We ran DFT-PBEsol on RuBi2ScO6 (R3) and found that its total magnetic moment per atom is 0.10 Bohr magnetons per atom.

When NiMnP (Pnma) is calculated with LAK, the total magnetic moment per atom is 0.92 Bohr magnetons per atom.